Computed values

Compound; Space group; Case; Method; Result
hexagonal Cs2Zn2Cl3Br3; P-6m2, No. 187; (10-10) in-plane biaxial strain of +1.2%; PBEsol+D3(BJ); "ΔE vs. the undeformed cell 1.133 meV per atom; ⟨σ∥⟩ (tension positive) 0.530 GPa"
Mn2Fe3; Fmmm; -1.2% uniaxial strain along [010]; PET-OMat-S (machine-learned potential); "ΔE vs. the undeformed cell 1.033 meV per atom; uniaxial stress (tension positive) -2.409 GPa"
BaSrHf2O6; P4/mmm; +1% uniaxial strain along [001]; r2SCAN; "ΔE vs. the undeformed cell 1.297 meV per atom; uniaxial stress (tension positive) 3.116 GPa"
Ga2AlBN4; Pm; -3% biaxial strain in the (001) plane; LDA; "ΔE vs. the undeformed cell 27.07 meV per atom; ⟨σ∥⟩ (tension positive) -15.81 GPa"
monoclinic Ga6AsSb5; Cm, No. 8; (001) in-plane biaxial strain of -0.5%; PET-MAD-S 1.6 (machine-learned potential); "ΔE vs. the undeformed cell 0.497 meV per atom; ⟨σ∥⟩ (tension positive) -0.570 GPa"
tetragonal YSc2InN4; I-4m2, No. 119; (001) in-plane biaxial strain of -2%; MACE-MPA-0+D3(BJ) (machine-learned potential); "ΔE vs. the undeformed cell 12.71 meV per atom; ⟨σ∥⟩ (tension positive) -8.553 GPa"
trigonal In4AlGaAs4Sb2; P3m1, No. 156; -2.4% strain along [1-100], no Poisson relaxation; PET-OMAD-S (machine-learned potential); "ΔE vs. the undeformed cell 4.874 meV per atom; uniaxial stress (tension positive) -2.312 GPa"
cubic BAs; F-43m, No. 216; (001) in-plane biaxial strain of +1%; PBE; "ΔE vs. the undeformed cell 2.517 meV per atom; ⟨σ∥⟩ (tension positive) 2.884 GPa"
orthorhombic BaZnOS; Cmcm, No. 63; under uniaxial strain of -3% in the [100] direction; MACE-MPA-0 (machine-learned potential); "ΔE vs. the undeformed cell 5.160 meV per atom; uniaxial stress (tension positive) -2.693 GPa"
monoclinic NbVO5; Cm, No. 8; (001) in-plane biaxial strain of -2.4%; PBEsol; "ΔE vs. the undeformed cell 15.94 meV per atom; ⟨σ∥⟩ (tension positive) -7.745 GPa"
trigonal CoNiCu; P3m1, No. 156; (10-10) biaxial strain, ε∥ = +1.5%, ε⊥ = 0; PET-OMat-S (machine-learned potential); "ΔE vs. the undeformed cell 6.175 meV per atom; ⟨σ∥⟩ (tension positive) 5.668 GPa"
Ge3Si7; R3m; +1% biaxial strain in the (0001) plane; PET-OMAD-S (machine-learned potential); "ΔE vs. the undeformed cell 2.265 meV per atom; ⟨σ∥⟩ (tension positive) 1.730 GPa"